Simulation summary

r²SCAN+U predicts that ErY₁₅Ni₁₅ThO₅₆ (R-3m, #166) has an energy of formation of -2.31 eV/atom. constrained RPA (on r²SCAN's bands without spin) gives Cu₂Mo₃O₁₂ (R-3c, #167) (bands: r2scan) a repulsion U in the frontier d bands by constrained RPA of 1.9 eV, a Hund's coupling J in the frontier d bands by constrained RPA of 0.29 eV, a ratio U/W of the frontier d bands by constrained RPA of 3.66 and a ratio of the cost of moving an electron between two ions to its orbitals' spread by hopping of 3.65. the study of doping limits (r²SCAN, against HSE06's band edges) predicts that MgAl₆GeP₈ (Pm, #6) has a p-type doping limit above the valence-band top of 1.08 eV, a n-type doping limit below the conduction-band bottom of 0.68 eV and a lower doping limit of 0.68 eV. r²SCAN gives Ti₃Au₄C₂ (R-3m, #166) a volume of 14.4 Å³/atom. r²SCAN predicts that the TlScS₂(0001) surface (P6₃/mmc, #194) has an ionization energy of 4.30 eV. r²SCAN predicts that NiCu₇Al₆ (R-3m, #166) has a net moment of 0.00 μB/atom. GGA-PBEsol gives Ti2CrCo3Sb3 (Imm2) an energy of formation of -0.44 eV/atom. RPBE predicts that the Zr₂CS₂(0001) surface (P-3m1, #164) (slab: large) has an adsorption energy of H by RPBE of 0.17 eV, an adsorption energy of OH by RPBE of 1.53 eV and an adsorption energy of H less that of OH by RPBE of -1.37 eV. r²SCAN predicts that TlGa3Mo3O11 (P63mc) has a volume of 11.2 Å³/atom. r²SCAN+U predicts that KCa7YCu7F32 (P2) has a bulk modulus of 70 GPa. r²SCAN gives the HfWN₂(10-14) surface (P6₃/mmc, #194) a work function of 3.53 eV. r²SCAN gives ScTi₃Ni₁₂ (Im-3m, #229) a mean energy of a set of vacancies of 1.97 eV. r²SCAN+rVV10 predicts that the (110) surface of Ag2Te2Se (R-3m) has a surface energy of 0.38 J/m2. r²SCAN gives Cu₂NiGe (P-3m1, #164) a shear modulus of 61 GPa and a Young's modulus of 162 GPa. HSE06 predicts that NaRuO₄ (I4₁/a, #88) has a calculated band gap of 1.42 eV. HSE06 predicts that Pb16HgZr15O48 (R3) has a volume of 14.5 Å³/atom.